Simulation summary

According to DFT (r2SCAN), ZrTi4Zn [P4/mmm] has a width of hyperbolic range of 0.00 eV and a mean interband ε2 from 800 to 2500 nm of 42.
At the DFT (r2SCAN) level, Zn₁₁CuMg [C2/m] shows a width of hyperbolic range of 0.00 eV and a mean interband ε2 from 800 to 2500 nm of 72.
According to DFT (r2SCAN), TaNbAu [P21/m] has a width of hyperbolic range of 0.00 eV and a mean interband ε2 from 800 to 2500 nm of 57.
According to DFT (r2SCAN), BiGa₃In₃ [R3̄] has a width of hyperbolic range of 0.00 eV and a mean interband ε2 from 800 to 2500 nm of 91.
At the DFT (r2SCAN) level, GaIr₄Y₂Si₃ [P4̄m2] shows a width of hyperbolic range of 0.00 eV and a mean interband ε2 from 800 to 2500 nm of 30.
According to DFT (r2SCAN), Sc5Pd6Al [Immm] has a width of hyperbolic range of 0.00 eV and a mean interband ε2 from 800 to 2500 nm of 26.
At the r2SCAN+rVV10 level, Bi2Cu2InO4Se2 [I4/mmm] shows a width of hyperbolic range of 0.44 eV and a mean interband ε2 from 800 to 2500 nm of 4.8.
At the DFT (r2SCAN) level, Ta4Ir [I4/m] shows a width of hyperbolic range of 0.00 eV and a mean interband ε2 from 800 to 2500 nm of 58.
According to DFT (r2SCAN), PdIrLa₂C [P4/mmm] has a width of hyperbolic range of 0.00 eV and a mean interband ε2 from 800 to 2500 nm of 14.
At the DFT (r2SCAN) level, PdRh₂Si₂ [P4/mbm] shows a width of hyperbolic range of 0.00 eV and a mean interband ε2 from 800 to 2500 nm of 31.
At the DFT (r2SCAN) level, In₃AgBa [Cmcm] shows a width of hyperbolic range of 0.00 eV and a mean interband ε2 from 800 to 2500 nm of 31.
At the DFT (r2SCAN) level, Hf3Zr2Pt2 [C2/m] shows a width of hyperbolic range of 0.00 eV and a mean interband ε2 from 800 to 2500 nm of 41.
At the DFT (r2SCAN) level, Sr2Rh3As4 [P4mm] shows a width of hyperbolic range of 0.12 eV and a mean interband ε2 from 800 to 2500 nm of 30.
At the DFT (r2SCAN) level, Al₃Pt₄Sc [R3̄m] shows a width of hyperbolic range of 0.00 eV and a mean interband ε2 from 800 to 2500 nm of 41.
At the DFT (r2SCAN) level, TaNb2W [P4/mmm] shows a width of hyperbolic range of 0.00 eV and a mean interband ε2 from 800 to 2500 nm of 12.
At the DFT (r2SCAN) level, Y₄Si₇ [Pmm2] shows a width of hyperbolic range of 0.00 eV and a mean interband ε2 from 800 to 2500 nm of 42.
At the DFT (r2SCAN) level, NiVZr₂ [P4/mmm] shows a width of hyperbolic range of 0.00 eV and a mean interband ε2 from 800 to 2500 nm of 40.
At the DFT (r2SCAN) level, Ta₂ScB₆ [P6/mmm] shows a width of hyperbolic range of 0.00 eV and a mean interband ε2 from 800 to 2500 nm of 26.
At the DFT (r2SCAN) level, Pd₃Mg₂Sc₃ [P6₃/mcm] shows a width of hyperbolic range of 0.00 eV and a mean interband ε2 from 800 to 2500 nm of 50.
According to DFT (r2SCAN), In₅Mg₂Ca [I4/mmm] has a width of hyperbolic range of 0.00 eV and a mean interband ε2 from 800 to 2500 nm of 62.
According to DFT (r2SCAN), Au₂MgY₃ [P4/mmm] has a width of hyperbolic range of 0.00 eV and a mean interband ε2 from 800 to 2500 nm of 30.
At the DFT (r2SCAN) level, Pd₄SrP₂ [P4₂/mnm] shows a width of hyperbolic range of 0.00 eV and a mean interband ε2 from 800 to 2500 nm of 40.
At the DFT (r2SCAN) level, AgScGe₂ [P4/mmm] shows a width of hyperbolic range of 0.00 eV and a mean interband ε2 from 800 to 2500 nm of 47.
According to DFT (r2SCAN), Al₃Ni₅ [Pbam] has a width of hyperbolic range of 0.00 eV and a mean interband ε2 from 800 to 2500 nm of 51.